Computed values

## PbCaSe₂ (space group I4₁/amd, No. 141)
r2SCAN+rVV10 results
shear modulus: 31 GPa
elastic modulus: 78 GPa

## PtTiO4 (space group Cmmm)
r2SCAN+U results
bulk modulus: 254 GPa

## PdCa₂H₄(100) surface (space group Pnma, No. 62)
r²SCAN results
specific surface energy: 0.76 J/m2

## PtVB5P6O26 (space group P2)
HSE06 results
computed band gap E_g: 2.23 eV